Computed values

[r2SCAN meta-GGA] Hf3Co2Ni2Si5 (hafnium cobalt nickel silicide) (Pmm2), neutral Si on the Co site (Si_Co) (next to 2 Hf and 6 Si), 24-atom supercell, referenced to the pure elements: formation energy = 0.52 eV
[r2SCAN+D3(BJ)-ATM] Pt5S5Se4Te (P3m1), neutral O in an interstitial position (O_i), 45-atom supercell, referenced to the pure elements: formation energy = -1.04 eV
[r2SCAN meta-GGA] Rh5Ni2 (I4/mmm), neutral Ni-on-Rh antisite (site 3 of 3), 35-atom cell, Rh-rich: formation energy = -0.02 eV
[r2SCAN+SOC] La2Pt3AgSi4 (lanthanum platinum silver silicide) (P-4m2), neutral Si-site vacancy (V_Si) (site 1 of 3), 40-atom supercell, referenced to the pure elements (remark: doubtful: it includes the strain energy of another functional's geometry): formation energy = 1.82 eV
[DFT (PBEsol)] intermetallic WMo2Al (P42/mmc), neutral O in an interstitial position (O_i), 32-atom supercell, referenced to the pure elements: formation energy = 0.19 eV
[HSE06 hybrid DFT] Hf2TaSe6 (hafnium tantalum selenide), neutral Se-site vacancy (V_Se) in a sheet, 36-atom supercell, referenced to the pure elements (remark: doubtful: it includes the strain energy of another functional's geometry): formation energy = 2.96 eV
[AM05] Cd5S2Te3 (Imm2), neutral Te-site vacancy (V_Te) (site 1 of 2), 30-atom supercell, referenced to the pure elements (remark: doubtful: it includes the strain energy of another functional's geometry): formation energy = 2.50 eV
[r2SCAN+rVV10] intermetallic NiAg2Cu4 (I4mm), neutral Cu on the Ni site (Cu_Ni), 35-atom supercell, referenced to the pure elements (remark: doubtful: it includes the strain energy of another functional's geometry): formation energy = -0.16 eV
[DFT (PBEsol)] LiNiH3 (Pm-3m), neutral H vacancy, 40-atom cell, from the pure elements: formation energy = 0.75 eV
[optPBE-vdW] CuMnTe2 (copper manganese telluride) (P-4m2), neutral Cu self-interstitial (Cu_i), 32-atom supercell, referenced to the pure elements (remark: doubtful: it includes the strain energy of another functional's geometry): formation energy = 0.06 eV
[WC] Mg3Ga2GeO8 (Cm), neutral O-site vacancy (V_O) (site 1 of 8), 28-atom supercell, referenced to the pure elements (remark: doubtful: it includes the strain energy of another functional's geometry): formation energy = 4.79 eV
[PET-OMat-S (machine-learned potential)] Fe4CoNi11 (C2/m), neutral Ni-on-Fe antisite (next to 1 Co and 11 Ni), 48-atom cell, from the pure elements: formation energy = 0.38 eV